First-principles data

formula  symmetry  case  theory  remark  work function Φ [eV]
Sr₂Ni₃  -  film with its surfaces parallel to the (110) planes, about 9 Å thick  optB88-vdW  -  2.92
La2PtCuGe4  Amm2  (010) surface, 6.5 Å film  N12  -  3.54
orthorhombic Ca₂ScO₃(001) slab  Immm  9.9 Å film  GGA-PBEsol  -  3.27
monoclinic Nb₂Co₇(001) slab  C2/m  17.5 Å film  HSE  doubtful: the cells may be in different spin or electronic states, so their differences needn't come from the stated change  4.67
NbSnS2Se2  C2/m  sheet, 1 layer  r2SCAN+D3(BJ)  -  5.55
HfZr4Ag  P4/mmm  (110) surface, 4.4 Å film  HISS  -  3.93
CoTeI  -  neutral tellurium-on-iodine antisite defect (Te_{I}) in a sheet, 36-atom cell  r²SCAN  -  5.41
hexagonal Fe₂Ge(101̄0) slab  P6̄2m  17.1 Å film  GGA-PBEsol  -  4.76
Pt₄Pd₅Zn₄  -  film with its surfaces parallel to the (110) planes, about 14 Å thick (on the ordered crystal's own axes)  HISS  -  4.98
tetragonal Ag₇Cu₃(110) slab  P4/mmm  6.0 Å film  optB88-vdW  -  4.49
Ta4Mo3  R-3m  (0001) surface, 6.5 Å film  optB88-vdW  -  3.96
tetragonal Sr₄ZnIn(110) slab  P4/mmm  8.4 Å film  HSE  -  2.83
orthorhombic TaCo(010) slab  Cmcm  8.3 Å film  r2SCAN+rVV10  -  3.93
Ta2Ge  Pnma  (100) surface, 10.2 Å film  r²SCAN  -  3.66
Ir₂CoGe₄  -  film with its surfaces parallel to the (110) planes, about 10 Å thick (on the ordered crystal's own axes), with Al for the outermost Ge  optB88-vdW  -  4.67
NiFe₂Se₄  -  film with its surfaces parallel to the (001) planes, about 10 Å thick, with Te for the outermost Se  r²SCAN  doubtful  4.73